Formula, Symmetry, System, observed, Functional, Result
Cs2NaMoF6, Fm-3m, -, -, HSE06, ρ_calc 4.672 g/cm3; average nearest-neighbour interatomic distance 2.315 Å; a-axis lattice constant 8.917 Å; average Na-site bond length (6 nearest neighbors) 2.395 Å
Au2AlGaSSe3, P1, -, -, GGA-PBEsol, ρ_calc 6.960 g/cm3; average nearest-neighbour interatomic distance 2.382 Å; a-axis lattice constant 5.815 Å; unit cell dimension b 5.898 Å; lattice constant c 6.664 Å; average bond length from Ga to its 4 closest atoms 2.406 Å
Ra2ZrSnO6, Fm-3m, +1% biaxial strain in the (001) plane, -, r²SCAN, ρ_calc 8.325 g/cm3; average nearest-neighbour interatomic distance 2.278 Å; shortest Ra–neighbor distance in the first coordination shell 2.982 Å; longest center-to-vertex distance in the Ra coordination polyhedron 3.007 Å; out-of-plane strain normal to (001) -0.668 %
CuAlSiSe4, I-4, -, CuAlSiSe4 (tetragonal): density = 4.23 g/cm³, r²SCAN, ρ_calc 4.432 g/cm3; average nearest-neighbour interatomic distance 2.327 Å; a-axis lattice constant 5.627 Å; lattice constant c 10.28 Å; average Al-site bond length (4 nearest neighbors) 2.408 Å
Sc6TaNbO2, Fm-3m, -, -, r²SCAN, ρ_calc 5.524 g/cm3; average nearest-neighbour interatomic distance 2.395 Å; a-axis lattice constant 8.846 Å; average bond length from Nb to its 12 closest atoms 3.127 Å; average bond length from Ta to its 12 closest atoms 3.127 Å
Ti4Cu, I4/m, -, -, r²SCAN, ρ_calc 5.297 g/cm3; average nearest-neighbour interatomic distance 2.656 Å; a-axis lattice constant 7.298 Å; lattice constant c 3.002 Å; average Cu-site bond length (8 nearest neighbors) 2.656 Å
YTaO4, P4/nbm, -, YTaO4 (phase not stated): density = 7.5 g/cm³ (Nb-activated phosphor), HSE06, ρ_calc 7.652 g/cm3; average nearest-neighbour interatomic distance 1.962 Å; a-axis lattice constant 5.341 Å; lattice constant c 5.078 Å; average Y-site bond length (6 nearest neighbors) 2.348 Å
InAl3AsSb3, R3m, -, -, r²SCAN, ρ_calc 4.549 g/cm3; average nearest-neighbour interatomic distance 2.595 Å; a-axis lattice constant 8.683 Å; lattice constant c 10.67 Å; average As-site bond length (4 nearest neighbors) 2.561 Å
Sr2MgPbS4, P2/m, -, -, r²SCAN, ρ_calc 4.442 g/cm3; average nearest-neighbour interatomic distance 2.852 Å; a-axis lattice constant 7.104 Å; unit cell dimension b 4.138 Å; lattice constant c 7.213 Å; β (conventional cell) 109.4 deg
SnGeBi2S5, R3m, -, -, rVV10, ρ_calc 5.452 g/cm3; average nearest-neighbour interatomic distance 2.735 Å; a-axis lattice constant 4.027 Å; average Bi-site bond length (6 nearest neighbors) 2.887 Å
BaSr2Tl4O9, R32, -, -, GGA-PBEsol, ρ_calc 8.163 g/cm3; average nearest-neighbour interatomic distance 2.292 Å; a-axis lattice constant 5.967 Å; lattice constant c 25.22 Å; average Tl-site bond length (6 nearest neighbors) 2.291 Å
K2VI3F, Immm, -, -, HSE06, ρ_calc 3.855 g/cm3; average nearest-neighbour interatomic distance 2.854 Å; a-axis lattice constant 4.220 Å; unit cell dimension b 5.807 Å; lattice constant c 18.59 Å; first-shell ⟨d⟩ at the I site 2.918 Å
Ti3RhNi2, P4/mmm, -, -, r²SCAN, ρ_calc 7.290 g/cm3; average nearest-neighbour interatomic distance 2.584 Å; a-axis lattice constant 2.991 Å; lattice constant c 9.266 Å; first-shell ⟨d⟩ at the Ti site 2.759 Å
SrCdS2O8, R-3, -, -, r²SCAN, ρ_calc 4.322 g/cm3; average nearest-neighbour interatomic distance 1.659 Å; a-axis lattice constant 4.911 Å; lattice constant c 21.64 Å; average Cd-site bond length (6 nearest neighbors) 2.304 Å
rocksalt InN, Fm-3m, -1.6% biaxial strain in the (110) plane, unstrained InN (P63mc): density = 6.81 g/cm³ (298 K), HSE06, ρ_calc 8.763 g/cm3; average nearest-neighbour interatomic distance 2.282 Å; shortest In–neighbor distance in the first coordination shell 2.282 Å; longest center-to-vertex distance in the In coordination polyhedron 2.313 Å; out-of-plane strain normal to (110) 1.043 %
B2Al4N3As3, P3m1, -, -, r²SCAN, ρ_calc 3.931 g/cm3; average nearest-neighbour interatomic distance 1.930 Å; a-axis lattice constant 2.958 Å; lattice constant c 22.09 Å; first-shell ⟨d⟩ at the B site 1.705 Å
SrBaMgPAs, Cmc2_1, -, -, r²SCAN, ρ_calc 3.969 g/cm3; average nearest-neighbour interatomic distance 2.837 Å; a-axis lattice constant 4.410 Å; unit cell dimension b 16.37 Å; lattice constant c 8.232 Å; average bond length from Ba to its 9 closest atoms 3.436 Å
YSn3As4, Pm-3m, -, -, r²SCAN, ρ_calc 6.361 g/cm3; average nearest-neighbour interatomic distance 2.897 Å; a-axis lattice constant 5.793 Å; average bond length from Sn to its 6 closest atoms 2.897 Å; average bond length from Y to its 6 closest atoms 2.897 Å
CoPt3Si8, Pm-3m, -, -, r²SCAN, ρ_calc 8.011 g/cm3; average nearest-neighbour interatomic distance 2.371 Å; a-axis lattice constant 5.647 Å; average bond length from Co to its 8 closest atoms 2.334 Å; average bond length from Pt to its 8 closest atoms 2.485 Å
Rb4Au2HCl, P2/m, -, -, HSE06, ρ_calc 4.127 g/cm3; average nearest-neighbour interatomic distance 3.307 Å; a-axis lattice constant 8.213 Å; unit cell dimension b 4.744 Å; lattice constant c 8.429 Å; β (conventional cell) 108.9 deg
MgYAu4, F-43m, -, -, r²SCAN, ρ_calc 12.51 g/cm3; average nearest-neighbour interatomic distance 2.918 Å; a-axis lattice constant 7.821 Å; average Au-site bond length (6 nearest neighbors) 2.765 Å
InSn, Pmmn, -, -, GGA-PBEsol, ρ_calc 7.489 g/cm3
2H-SiGe, -, -, -, r²SCAN, ρ_calc 3.926 g/cm3; average nearest-neighbour interatomic distance 2.396 Å; average bond length from Si to its 4 closest atoms 2.401 Å; average bond length from Ge to its 4 closest atoms 2.401 Å
B20 CoSi, -, +1.2% uniaxial strain along [110], "unstrained CoSi (FeSi type, P213): density = 6.592 g/cm³ (X-ray)", r²SCAN, ρ_calc 6.827 g/cm3; average nearest-neighbour interatomic distance 2.297 Å; shortest Si–neighbor distance in the first coordination shell 2.287 Å; longest center-to-vertex distance in the Si coordination polyhedron 2.742 Å; mean strain normal to the load axis -0.318 %
Rb2Na2SeTe, P4mm, -, -, r²SCAN, ρ_calc 3.430 g/cm3; average nearest-neighbour interatomic distance 3.202 Å; a-axis lattice constant 5.014 Å; lattice constant c 8.154 Å; average Rb-site bond length (9 nearest neighbors) 3.738 Å
Zr2TaN3, Immm, -, -, r²SCAN, ρ_calc 9.741 g/cm3; average nearest-neighbour interatomic distance 2.240 Å; a-axis lattice constant 3.196 Å; unit cell dimension b 4.515 Å; lattice constant c 9.579 Å; average Ta-site bond length (6 nearest neighbors) 2.238 Å
TaW3V4Ge4, I4mm, -, -, r²SCAN, ρ_calc 11.59 g/cm3; average nearest-neighbour interatomic distance 2.550 Å; a-axis lattice constant 5.057 Å; lattice constant c 13.74 Å; average bond length from Ta to its 5 closest atoms 2.615 Å; average bond length from W to its 5 closest atoms 2.607 Å
SrNiAu2, R3m, -, -, r²SCAN, ρ_calc 10.02 g/cm3; average nearest-neighbour interatomic distance 2.689 Å; a-axis lattice constant 4.458 Å; lattice constant c 15.60 Å; average Au-site bond length (6 nearest neighbors) 2.683 Å
Ag2ScInS4, I-4, -, -, HSE06, ρ_calc 4.242 g/cm3; average nearest-neighbour interatomic distance 2.487 Å; a-axis lattice constant 5.863 Å; lattice constant c 11.47 Å; average bond length from In to its 4 closest atoms 2.469 Å; average bond length from Sc to its 4 closest atoms 2.452 Å
Ca3HgF8, Pm-3m, -, -, r²SCAN, ρ_calc 4.759 g/cm3; average nearest-neighbour interatomic distance 2.368 Å; a-axis lattice constant 5.485 Å; average bond length from Ca to its 8 closest atoms 2.365 Å; average bond length from Hg to its 8 closest atoms 2.407 Å
Li3YAs2, P-3m1, -, -, GGA-PBEsol, ρ_calc 4.236 g/cm3; average nearest-neighbour interatomic distance 2.601 Å; a-axis lattice constant 4.190 Å; lattice constant c 6.694 Å; average Y-site bond length (6 nearest neighbors) 2.943 Å
SrScS2Cl, C2/m, -, -, r²SCAN, ρ_calc 2.924 g/cm3; average nearest-neighbour interatomic distance 2.654 Å; a-axis lattice constant 13.64 Å; unit cell dimension b 3.834 Å; lattice constant c 10.08 Å; β (conventional cell) 91.08 deg